DFT results

Task: estimate the rev-vdW-DF2 result for tetragonal Zr$_{2}$HfN$_{3}$ [I4/mmm, No. 139].
Answer: formation energy -1.99 eV per atom

Q: What does MACE-MPA-0+D3(BJ) (machine-learned potential) give for a sheet of Pt$_{2}$SnS$_{2}$TeSe$_{3}$?
A: The formation energy is -0.27 eV per atom.

Q: What does PET-MAD-S 1.6 (machine-learned potential) give for monoclinic ordered Ga$_{0.25}$Al$_{0.75}$P$_{0.25}$Sb$_{0.75}$ [Cm, No. 8]?
A: The formation energy is -0.31 eV per atom.

Q: What does PBEsol give for rhombohedral Al$_{2}$Ga$_{3}$NP$_{4}$ [R3m, No. 160]?
A: The formation energy is -0.40 eV per atom.

Task: estimate the PET-OMat-S+D3(BJ) (machine-learned potential) result for a sheet of alpha-magnesium chloride (1 layer).
Answer: formation energy -2.11 eV per atom

Q: What does PET-MAD-S 1.6 (machine-learned potential) give for monoclinic Al$_{4}$ScYN$_{6}$ [Pm, No. 6]?
A: The formation energy is -1.47 eV per atom.

Task: estimate the optB86b-vdW result for monoclinic ordered Zr$_{0.5}$Ti$_{0.5}$Si [P2$_{1}$/m, No. 11] (remark: doubtful: it includes the strain energy of another functional's geometry).
Answer: formation energy -0.83 eV per atom

Q: What does PBEsol give for tetragonal ordered Ba$_{0.5}$Sr$_{0.5}$TiO$_{3}$ [P4/mmm, No. 123]?
A: The formation energy is -3.24 eV per atom.

Q: What does SevenNet-l3i5 (machine-learned potential) give for orthorhombic CuAgO$_{4}$ [Imma, No. 74] (remark: doubtful: it relaxed to a cell whose proportions differ from the given one's by over 8%)?
A: The formation energy is 0.19 eV per atom.

Q: What does PW91 give for Co4HfZrSi4 [P4/mmm] (remark: doubtful: it includes the strain energy of another functional's geometry)?
A: The formation energy is -0.76 eV per atom.

Task: estimate the PBEsol result for tetragonal Sr$_{2}$S$_{3}$ [I4$_{1}$md, No. 109].
Answer: formation energy -1.66 eV per atom

Q: What does MACE-MPA-0 (machine-learned potential) give for a sheet of monoclinic molybdenum ditelluride [P2$_{1}$/m, No. 11] (1 layer) (remark: doubtful: it includes the strain energy of another functional's geometry)?
A: The formation energy is -0.27 eV per atom.

Q: What does LDA give for triclinic ordered Al$_{0.25}$Ga$_{0.75}$Te$_{0.25}$Se$_{0.25}$S$_{0.5}$ [P1, No. 1]?
A: The formation energy is -0.55 eV per atom.

Q: What does PBE give for Hf2ZrTi3H6 [Pm]?
A: The formation energy is -0.36 eV per atom.

Q: What does PBE give for monoclinic Ga$_{5}$AlPAs$_{2}$Sb$_{3}$ [Pm, No. 6]?
A: The formation energy is -0.24 eV per atom.

Task: estimate the PBE+rVV10L result for NbNiSi [F-43m] (remark: doubtful: it includes the strain energy of another functional's geometry).
Answer: formation energy -0.34 eV per atom